a Cu2InAlO4(11-20) slab (space group #164) (4.7 Å film) was studied in PBE+U+D3(BJ) (remark: doubtful: it includes the strain energy of another functional's geometry), where its surface energy equals 1.33 J/m².

a Ni3Sn2Sb2(001) slab (space group #12) (15.4 Å film) was studied in PET-OMat-S (machine-learned potential), where its surface energy equals 0.68 J/m².

As measured, ZrO2 (monoclinic, P21/c) has a mean surface energy of 2.9 J/m² (surface enthalpy, hydrated surface, averaged over facets, calorimetry on nanoparticles). The (001) facet of baddeleyite (zirconia) (10.4 Å film) was studied in PBE (remark: doubtful: it includes the strain energy of another functional's geometry), where its surface energy equals 1.19 J/m².

Within PBEsol, a TaVO5(010) slab (space group #11) (9.3 Å film) is found to have a surface energy of 0.71 J/m².

a MgCd3O4(010) slab (space group #38) (12.9 Å film) was studied in LDA (remark: doubtful: it includes the strain energy of another functional's geometry), where its surface energy equals 0.89 J/m².

a hafnium germanate(100) slab (space group #65) (12.9 Å film) was studied in r2SCAN, where its surface energy equals 1.11 J/m².

The (110) surface of YAuPb (space group F-43m) (9.5 Å film) was studied in PBEsol, where its surface energy equals 1.19 J/m².

The (001) surface of rock-salt InN (space group Fm-3m) (4.6 Å film) was studied in WC (remark: doubtful: it includes the strain energy of another functional's geometry), where its surface energy equals 0.92 J/m².

a Pb4SSe3(110) slab (space group #123) (12.1 Å film) was studied in r2SCAN+rVV10 (remark: doubtful: it includes the strain energy of another functional's geometry), where its surface energy equals 0.34 J/m².

Within PET-OMAD-S (machine-learned potential), an Ir3Rh(010) slab (space group #12) (4.1 Å film) is found to have a surface energy of 3.10 J/m².

Within SevenNet-l3i5 (machine-learned potential), a Ta2MoCN2(010) slab (space group #38) (18.2 Å film) is found to have a surface energy of 2.58 J/m².

Within r2SCAN, a B3 zinc oxide(110) slab (9.7 Å film) is found to have a surface energy of 1.16 J/m².

Within PBEsol, the (010) surface of CoNiSi2 (space group Pmn21) (5.2 Å film) is found to have a surface energy of 2.84 J/m².

a zinc-blende gallium antimonide(110) slab (12.8 Å film) was studied in PET-OMat-S+D3(BJ) (machine-learned potential), where its surface energy equals 0.67 J/m².

The (111) surface of vacancy-ordered double perovskite Cs2SnCl6 (space group Fm-3m) (11.9 Å film) was studied in PBE+D3, where its surface energy equals 0.17 J/m².

Within PBEsol, a B2 MgAu(110) slab (space group #221) (9.3 Å film) (remark: doubtful: it includes the strain energy of another functional's geometry) is found to have a surface energy of 0.98 J/m².

Within PBEsol, the (101) facet of khatyrkite (Al2Cu) (7.5 Å film) is found to have a surface energy of 1.30 J/m².

a KMgBi(100) slab (space group #129) (4.9 Å film) was studied in PBE (remark: doubtful: it includes the strain energy of another functional's geometry), where its surface energy equals 0.35 J/m².

In experiments on TiO2 (rutile, P42/mnm), the mean surface energy is 2.2 J/m² (calorimetry). Within SevenNet-l3i5+D3(BJ) (machine-learned potential), a rutile titanium dioxide(001) slab (space group #136) (5.9 Å film) is found to have a surface energy of 1.29 J/m².

an alpha-quartz germanium dioxide(0001) slab (space group #154) (7.7 Å film) was studied in RPBE, where its surface energy equals 0.74 J/m².

a PdNiGaAs(010) slab (space group #31) (5.6 Å film) was studied in LDA (remark: doubtful: it includes the strain energy of another functional's geometry), where its surface energy equals 1.66 J/m².

Within MACE-MPA-0 (machine-learned potential), the (0001) surface of ilmenite-type MgSnO3 (space group R-3) (9.5 Å film) is found to have a surface energy of 1.02 J/m².

Within MACE-MPA-0 (machine-learned potential), the (010) surface of TiIrO4 (space group Cmmm) (9.7 Å film) is found to have a surface energy of 0.60 J/m².

a scandium oxide(0001) slab (space group #167) (4.7 Å film) was studied in vdW-DF2 (remark: doubtful: it includes the strain energy of another functional's geometry), where its surface energy equals 1.64 J/m².

Within PBEsol, an InAlPBi(11-20) slab (space group #160) (4.3 Å film) is found to have a surface energy of 0.43 J/m².

an Al3PAsSb(010) slab (space group #8) (8.2 Å film) was studied in LDA (remark: doubtful: it includes the strain energy of another functional's geometry), where its surface energy equals 0.83 J/m².

Within PBE, an InGaAl2N4(100) slab (space group #82) (6.8 Å film) (remark: doubtful: it includes the strain energy of another functional's geometry) is found to have a surface energy of 2.46 J/m².

a Ta2As3P(010) slab (space group #8) (10.0 Å film) was studied in PBE (remark: doubtful: it includes the strain energy of another functional's geometry), where its surface energy equals 1.66 J/m².

an Al6SbAs5(10-10) slab (space group #157) (18.3 Å film) was studied in PET-OMat-S+D3(BJ) (machine-learned potential), where its surface energy equals 0.86 J/m².

Within PBE+D3(BJ), the (010) surface of InGaS3 (space group Cm) (5.8 Å film) (remark: doubtful: it includes the strain energy of another functional's geometry) is found to have a surface energy of 0.63 J/m².

Within r2SCAN, the (110) surface of CoCuAl2 (space group P4/mmm) (4.0 Å film) (remark: doubtful: it includes the strain energy of another functional's geometry) is found to have a surface energy of 1.71 J/m².

a EuGe2-type calcium disilicide(11-20) slab (space group #164) (3.9 Å film) was studied in LDA (remark: doubtful: it includes the strain energy of another functional's geometry), where its surface energy equals 1.02 J/m².